Simulation summary

| crystal | space group | functional | result | experiment |
|---|---|---|---|---|
| calcium silver arsenide (CaAgAs) | Pnma | Boltzmann equation in r²SCAN | wave-like tunneling fraction of the lattice thermal conductivity at room temperature from the Boltzmann transport equation with r2SCAN 21.00 %; κL,max/κL,min (r2SCAN, 300 K) 1.34; r2SCAN phonon thermal conductivity κph in the direction of poorest heat conduction at room temperature 1.00 W m-1 K-1; mean phonon Γ/ω (r2SCAN, 300 K) 4.4 %; r2SCAN BTE lattice thermal conductivity at room temperature, averaged over x, y and z 1.13 W m-1 K-1 | - |
| gallium arsenate (GaAsO4) | C2221 | Boltzmann equation in r²SCAN | wave-like tunneling fraction of the lattice thermal conductivity at room temperature from the Boltzmann transport equation with r2SCAN 7.91 %; max/min LTC anisotropy at room temperature (DFT-r2SCAN + BTE) 1.71; lowest principal lattice thermal conductivity at room temperature from the phonon Boltzmann equation with r2SCAN force constants 3.27 W m-1 K-1; average relative linewidth ⟨Γ/ω⟩ at room temperature from the r2SCAN phonon Boltzmann equation 2.70 %; r2SCAN BTE lattice thermal conductivity at room temperature, averaged over x, y and z 4.10 W m-1 K-1; direction-averaged κL (r2SCAN, 300 K, 20 nm grains) 1.99 W m-1 K-1 | - |
| platinum(II) sulfide (PtS) | P42/mmc | Boltzmann equation in r²SCAN | wave-like tunneling fraction of the lattice thermal conductivity at room temperature from the Boltzmann transport equation with r2SCAN 0.09 %; max/min LTC anisotropy at room temperature (DFT-r2SCAN + BTE) 1.03; lowest principal lattice thermal conductivity at room temperature from the phonon Boltzmann equation with r2SCAN force constants 73.60 W m-1 K-1; average relative linewidth ⟨Γ/ω⟩ at room temperature from the r2SCAN phonon Boltzmann equation 0.21 %; κl,avg at room temperature (r²SCAN) 75.1 W m-1 K-1 | - |
| calcite-type gallium borate | - | Boltzmann equation in r²SCAN | wave-like tunneling fraction of the lattice thermal conductivity at room temperature from the Boltzmann transport equation with r2SCAN 2.10 %; max/min LTC anisotropy at room temperature (DFT-r2SCAN + BTE) 1.04; lowest principal lattice thermal conductivity at room temperature from the phonon Boltzmann equation with r2SCAN force constants 16.91 W m-1 K-1; average relative linewidth ⟨Γ/ω⟩ at room temperature from the r2SCAN phonon Boltzmann equation 1.09 %; r2SCAN BTE lattice thermal conductivity at room temperature, averaged over x, y and z 17.11 W m-1 K-1 | - |
| Sr5P8 | C2/m | Boltzmann equation in r²SCAN | wave-like tunneling fraction of the lattice thermal conductivity at room temperature from the Boltzmann transport equation with r2SCAN 5.04 %; max/min LTC anisotropy at room temperature (DFT-r2SCAN + BTE) 1.19; lowest principal lattice thermal conductivity at room temperature from the phonon Boltzmann equation with r2SCAN force constants 2.42 W m-1 K-1; average relative linewidth ⟨Γ/ω⟩ at room temperature from the r2SCAN phonon Boltzmann equation 2.02 %; r2SCAN BTE lattice thermal conductivity at room temperature, averaged over x, y and z 2.61 W m-1 K-1 | - |
| LiNbO3-type magnesium metastannate | - | Boltzmann equation in r²SCAN | wave-like tunneling fraction of the lattice thermal conductivity at room temperature from the Boltzmann transport equation with r2SCAN 1.48 %; max/min LTC anisotropy at room temperature (DFT-r2SCAN + BTE) 1.24; lowest principal lattice thermal conductivity at room temperature from the phonon Boltzmann equation with r2SCAN force constants 16.54 W m-1 K-1; average relative linewidth ⟨Γ/ω⟩ at room temperature from the r2SCAN phonon Boltzmann equation 1.02 %; κl,avg at room temperature (r²SCAN) 17.86 W m-1 K-1 | MgSnO3 (phase not stated): thermal conductivity = 0.0761 W/(cm K) (317.3 K, bulk density 5.18 g/cm3, water absorption 0.26%) |
| Ra3Mo2O9 | R-3c | Boltzmann equation in r²SCAN | wave-like tunneling fraction of the lattice thermal conductivity at room temperature from the Boltzmann transport equation with r2SCAN 30.26 %; max/min LTC anisotropy at room temperature (DFT-r2SCAN + BTE) 1.15; lowest principal lattice thermal conductivity at room temperature from the phonon Boltzmann equation with r2SCAN force constants 1.03 W m-1 K-1; average relative linewidth ⟨Γ/ω⟩ at room temperature from the r2SCAN phonon Boltzmann equation 6.82 %; r2SCAN BTE lattice thermal conductivity at room temperature, averaged over x, y and z 1.09 W m-1 K-1 | - |
| CdSTeZn | R3m | Boltzmann equation in r²SCAN | wave-like tunneling fraction of the lattice thermal conductivity at room temperature from the Boltzmann transport equation with r2SCAN 4.04 %; max/min LTC anisotropy at room temperature (DFT-r2SCAN + BTE) 1.03; lowest principal lattice thermal conductivity at room temperature from the phonon Boltzmann equation with r2SCAN force constants 2.40 W m-1 K-1; average relative linewidth ⟨Γ/ω⟩ at room temperature from the r2SCAN phonon Boltzmann equation 7.48 %; κl,avg at room temperature (r²SCAN) 2.42 W m-1 K-1 | - |
| antiperovskite INa3O | - | Boltzmann equation in r²SCAN | wave-like tunneling fraction of the lattice thermal conductivity at room temperature from the Boltzmann transport equation with r2SCAN 8.72 %; max/min LTC anisotropy at room temperature (DFT-r2SCAN + BTE) 1.00; lowest principal lattice thermal conductivity at room temperature from the phonon Boltzmann equation with r2SCAN force constants 2.33 W m-1 K-1; average relative linewidth ⟨Γ/ω⟩ at room temperature from the r2SCAN phonon Boltzmann equation 3.70 %; κl,avg at room temperature (r²SCAN) 2.33 W m-1 K-1 | - |
| neodymium scandium telluride (NdScTe3) | Pnma | Boltzmann equation in r²SCAN+rVV10 | wave-like tunneling fraction of the lattice thermal conductivity at room temperature from the Boltzmann transport equation with r2SCAN 20.60 %; average relative linewidth ⟨Γ/ω⟩ at room temperature from the r2SCAN phonon Boltzmann equation 4.43 % | - |
| n = 2 Ruddlesden–Popper O7Sr3Ti2 | - | Boltzmann equation in r²SCAN | wave-like tunneling fraction of the lattice thermal conductivity at room temperature from the Boltzmann transport equation with r2SCAN 16.68 %; κL,max/κL,min (r2SCAN, 300 K) 1.93; r2SCAN phonon thermal conductivity κph in the direction of poorest heat conduction at room temperature 3.02 W m-1 K-1; mean phonon Γ/ω (r2SCAN, 300 K) 3.9 %; r2SCAN BTE lattice thermal conductivity at room temperature, averaged over x, y and z 4.89 W m-1 K-1 | - |
| strontium gallium arsenide (SrGa2As2) | P2/m | Boltzmann equation in r²SCAN | wave-like tunneling fraction of the lattice thermal conductivity at room temperature from the Boltzmann transport equation with r2SCAN 5.22 %; max/min LTC anisotropy at room temperature (DFT-r2SCAN + BTE) 1.60; lowest principal lattice thermal conductivity at room temperature from the phonon Boltzmann equation with r2SCAN force constants 3.61 W m-1 K-1; mean phonon Γ/ω (r2SCAN, 300 K) 1.1 %; r2SCAN BTE lattice thermal conductivity at room temperature, averaged over x, y and z 4.70 W m-1 K-1 | - |
| Mg2ZnAs2 | P3m1 | Boltzmann equation in r²SCAN | wave-like tunneling fraction of the lattice thermal conductivity at room temperature from the Boltzmann transport equation with r2SCAN 11.95 %; max/min LTC anisotropy at room temperature (DFT-r2SCAN + BTE) 1.73; r2SCAN phonon thermal conductivity κph in the direction of poorest heat conduction at room temperature 1.20 W m-1 K-1; average relative linewidth ⟨Γ/ω⟩ at room temperature from the r2SCAN phonon Boltzmann equation 4.11 %; r2SCAN BTE lattice thermal conductivity at room temperature, averaged over x, y and z 1.78 W m-1 K-1 | - |
| ordered Ga0.2Al0.8Sb | Imm2 | Boltzmann equation in r²SCAN+rVV10 | wave-like tunneling fraction of the lattice thermal conductivity at room temperature from the Boltzmann transport equation with r2SCAN 0.00 %; max/min LTC anisotropy at room temperature (DFT-r2SCAN + BTE) 1.28; lowest principal lattice thermal conductivity at room temperature from the phonon Boltzmann equation with r2SCAN force constants 32.62 W m-1 K-1; average relative linewidth ⟨Γ/ω⟩ at room temperature from the r2SCAN phonon Boltzmann equation 0.30 %; r2SCAN BTE lattice thermal conductivity at room temperature, averaged over x, y and z 37.02 W m-1 K-1 | - |
| AlCNSi | P3m1 | Boltzmann equation in r²SCAN | wave-like tunneling fraction of the lattice thermal conductivity at room temperature from the Boltzmann transport equation with r2SCAN 0.00 %; max/min LTC anisotropy at room temperature (DFT-r2SCAN + BTE) 1.44; lowest principal lattice thermal conductivity at room temperature from the phonon Boltzmann equation with r2SCAN force constants 231.94 W m-1 K-1; average relative linewidth ⟨Γ/ω⟩ at room temperature from the r2SCAN phonon Boltzmann equation 0.20 %; κl,avg at room temperature (r²SCAN) 300.65 W m-1 K-1 | - |
| HgZn3S4 | Pmn21 | Boltzmann equation in r²SCAN | wave-like tunneling fraction of the lattice thermal conductivity at room temperature from the Boltzmann transport equation with r2SCAN 3.18 %; max/min LTC anisotropy at room temperature (DFT-r2SCAN + BTE) 1.23; lowest principal lattice thermal conductivity at room temperature from the phonon Boltzmann equation with r2SCAN force constants 3.72 W m-1 K-1; average relative linewidth ⟨Γ/ω⟩ at room temperature from the r2SCAN phonon Boltzmann equation 1.67 %; r2SCAN BTE lattice thermal conductivity at room temperature, averaged over x, y and z 4.25 W m-1 K-1 | - |
| SiAsS | P-1 | Boltzmann equation in r²SCAN+rVV10 | wave-like tunneling fraction of the lattice thermal conductivity at room temperature from the Boltzmann transport equation with r2SCAN 0.62 %; max/min LTC anisotropy at room temperature (DFT-r2SCAN + BTE) 13.61; lowest principal lattice thermal conductivity at room temperature from the phonon Boltzmann equation with r2SCAN force constants 1.43 W m-1 K-1; average relative linewidth ⟨Γ/ω⟩ at room temperature from the r2SCAN phonon Boltzmann equation 0.88 %; isotropically averaged lattice contribution to the thermal conductivity at room temperature (vdW-corrected r2SCAN) 9.38 W m-1 K-1 | - |
| alpha-alumina | - | Boltzmann equation in r²SCAN | wave-like tunneling fraction of the lattice thermal conductivity at room temperature from the Boltzmann transport equation with r2SCAN 1.71 %; κL,max/κL,min (r2SCAN, 300 K) 1.1; r2SCAN phonon thermal conductivity κph in the direction of poorest heat conduction at room temperature 34.67 W m-1 K-1; mean phonon Γ/ω (r2SCAN, 300 K) 0.7 %; r2SCAN BTE lattice thermal conductivity at room temperature, averaged over x, y and z 35.85 W m-1 K-1 | thermal conductivity = 30 W/(m K) (α, 298 K) |
| MgBeTe2 | I-42d | Boltzmann equation in r²SCAN | wave-like tunneling fraction of the lattice thermal conductivity at room temperature from the Boltzmann transport equation with r2SCAN 0.71 %; max/min LTC anisotropy at room temperature (DFT-r2SCAN + BTE) 1.15; lowest principal lattice thermal conductivity at room temperature from the phonon Boltzmann equation with r2SCAN force constants 14.61 W m-1 K-1; average relative linewidth ⟨Γ/ω⟩ at room temperature from the r2SCAN phonon Boltzmann equation 0.50 %; r2SCAN BTE lattice thermal conductivity at room temperature, averaged over x, y and z 16.02 W m-1 K-1; direction-averaged κL (r2SCAN, 300 K, 20 nm grains) 3.09 W m-1 K-1 | - |
| BiIrS | P213 | Boltzmann equation in r²SCAN | wave-like tunneling fraction of the lattice thermal conductivity at room temperature from the Boltzmann transport equation with r2SCAN 0.35 %; max/min LTC anisotropy at room temperature (DFT-r2SCAN + BTE) 1.00; lowest principal lattice thermal conductivity at room temperature from the phonon Boltzmann equation with r2SCAN force constants 16.03 W m-1 K-1; average relative linewidth ⟨Γ/ω⟩ at room temperature from the r2SCAN phonon Boltzmann equation 0.31 %; r2SCAN BTE lattice thermal conductivity at room temperature, averaged over x, y and z 16.03 W m-1 K-1 | - |
| scandium aluminum nitride (Sc2AlN) | C2/c | Boltzmann equation in r²SCAN | wave-like tunneling fraction of the lattice thermal conductivity at room temperature from the Boltzmann transport equation with r2SCAN 6.00 %; mean phonon Γ/ω (r2SCAN, 300 K) 1.3 % | - |
| ordered InTe0.5Se0.5 | P-6m2 | Boltzmann equation in r²SCAN+rVV10 | wave-like tunneling fraction of the lattice thermal conductivity at room temperature from the Boltzmann transport equation with r2SCAN 0.57 %; max/min LTC anisotropy at room temperature (DFT-r2SCAN + BTE) 11.25; lowest principal lattice thermal conductivity at room temperature from the phonon Boltzmann equation with r2SCAN force constants 0.68 W m-1 K-1; average relative linewidth ⟨Γ/ω⟩ at room temperature from the r2SCAN phonon Boltzmann equation 1.05 %; r2SCAN BTE lattice thermal conductivity at room temperature, averaged over x, y and z 5.36 W m-1 K-1 | - |
| aluminum nitride (AlN) | - | Boltzmann equation in r²SCAN | wave-like tunneling fraction of the lattice thermal conductivity at room temperature from the Boltzmann transport equation with r2SCAN 0.03 %; max/min LTC anisotropy at room temperature (DFT-r2SCAN + BTE) 1.12; r2SCAN phonon thermal conductivity κph in the direction of poorest heat conduction at room temperature 311.6 W m-1 K-1; average relative linewidth ⟨Γ/ω⟩ at room temperature from the r2SCAN phonon Boltzmann equation 0.19 %; r2SCAN BTE lattice thermal conductivity at room temperature, averaged over x, y and z 336.94 W m-1 K-1 | thermal conductivity = 260 W/(m K) (ceramic, >99.8% purity) |
| magnesium zinc sulfide (MgZn2S3) | Cmc21 | Boltzmann equation in r²SCAN | wave-like tunneling fraction of the lattice thermal conductivity at room temperature from the Boltzmann transport equation with r2SCAN 0.91 %; max/min LTC anisotropy at room temperature (DFT-r2SCAN + BTE) 1.17; lowest principal lattice thermal conductivity at room temperature from the phonon Boltzmann equation with r2SCAN force constants 14.41 W m-1 K-1; average relative linewidth ⟨Γ/ω⟩ at room temperature from the r2SCAN phonon Boltzmann equation 1.34 %; κl,avg at room temperature (r²SCAN) 15.6 W m-1 K-1 | - |
| orthorhombic zinc tin nitride | Pna21 | Boltzmann equation in r²SCAN+rVV10 | wave-like tunneling fraction of the lattice thermal conductivity at room temperature from the Boltzmann transport equation with r2SCAN 0.50 %; max/min LTC anisotropy at room temperature (DFT-r2SCAN + BTE) 1.04; lowest principal lattice thermal conductivity at room temperature from the phonon Boltzmann equation with r2SCAN force constants 46.71 W m-1 K-1; average relative linewidth ⟨Γ/ω⟩ at room temperature from the r2SCAN phonon Boltzmann equation 0.38 %; r2SCAN BTE lattice thermal conductivity at room temperature, averaged over x, y and z 47.49 W m-1 K-1 | - |
| gadolinium aluminum oxide (Gd3AlO) | Pm-3m | Boltzmann equation in r²SCAN+rVV10 | wave-like tunneling fraction of the lattice thermal conductivity at room temperature from the Boltzmann transport equation with r2SCAN 1.09 %; average relative linewidth ⟨Γ/ω⟩ at room temperature from the r2SCAN phonon Boltzmann equation 0.68 % | - |
| cubic antiperovskite BiNSr3 | - | Boltzmann equation in r²SCAN | wave-like tunneling fraction of the lattice thermal conductivity at room temperature from the Boltzmann transport equation with r2SCAN 8.14 %; max/min LTC anisotropy at room temperature (DFT-r2SCAN + BTE) 1.00; lowest principal lattice thermal conductivity at room temperature from the phonon Boltzmann equation with r2SCAN force constants 2.86 W m-1 K-1; average relative linewidth ⟨Γ/ω⟩ at room temperature from the r2SCAN phonon Boltzmann equation 3.35 %; r2SCAN BTE lattice thermal conductivity at room temperature, averaged over x, y and z 2.86 W m-1 K-1 | - |
| ordered Cd0.5Zn0.5S | P-4m2 | Boltzmann equation in r²SCAN | wave-like tunneling fraction of the lattice thermal conductivity at room temperature from the Boltzmann transport equation with r2SCAN 0.43 %; κL,max/κL,min (r2SCAN, 300 K) 1.08; r2SCAN phonon thermal conductivity κph in the direction of poorest heat conduction at room temperature 13.32 W m-1 K-1; mean phonon Γ/ω (r2SCAN, 300 K) 1.1 %; r2SCAN BTE lattice thermal conductivity at room temperature, averaged over x, y and z 14.03 W m-1 K-1 | - |
| β-NaFeO2-type zinc germanium nitride | - | Boltzmann equation in r²SCAN+rVV10 | wave-like tunneling fraction of the lattice thermal conductivity at room temperature from the Boltzmann transport equation with r2SCAN 0.30 %; max/min LTC anisotropy at room temperature (DFT-r2SCAN + BTE) 1.07; lowest principal lattice thermal conductivity at room temperature from the phonon Boltzmann equation with r2SCAN force constants 64.75 W m-1 K-1; average relative linewidth ⟨Γ/ω⟩ at room temperature from the r2SCAN phonon Boltzmann equation 0.68 %; r2SCAN BTE lattice thermal conductivity at room temperature, averaged over x, y and z 66.84 W m-1 K-1 | - |
| NbSe2Br2 | P-1 | Boltzmann equation in r²SCAN+rVV10 | wave-like tunneling fraction of the lattice thermal conductivity at room temperature from the Boltzmann transport equation with r2SCAN 1.92 %; max/min LTC anisotropy at room temperature (DFT-r2SCAN + BTE) 6.87; lowest principal lattice thermal conductivity at room temperature from the phonon Boltzmann equation with r2SCAN force constants 0.89 W m-1 K-1; average relative linewidth ⟨Γ/ω⟩ at room temperature from the r2SCAN phonon Boltzmann equation 1.47 %; r2SCAN BTE lattice thermal conductivity at room temperature, averaged over x, y and z 3.62 W m-1 K-1 | - |
| yttrium gallium telluride (Y3GaTe2) | Immm | Boltzmann equation in r²SCAN | wave-like tunneling fraction of the lattice thermal conductivity at room temperature from the Boltzmann transport equation with r2SCAN 1.76 %; average relative linewidth ⟨Γ/ω⟩ at room temperature from the r2SCAN phonon Boltzmann equation 0.67 % | - |
| chalcopyrite magnesium silicon arsenide | - | Boltzmann equation in r²SCAN+rVV10 | wave-like tunneling fraction of the lattice thermal conductivity at room temperature from the Boltzmann transport equation with r2SCAN 1.00 %; max/min LTC anisotropy at room temperature (DFT-r2SCAN + BTE) 1.01; lowest principal lattice thermal conductivity at room temperature from the phonon Boltzmann equation with r2SCAN force constants 19.71 W m-1 K-1; average relative linewidth ⟨Γ/ω⟩ at room temperature from the r2SCAN phonon Boltzmann equation 0.50 %; r2SCAN BTE lattice thermal conductivity at room temperature, averaged over x, y and z 19.77 W m-1 K-1; orientationally averaged lattice contribution to the thermal conductivity for a crystallite size of 20 nm at room temperature (vdW-corrected r2SCAN) 3.804 W m-1 K-1 | - |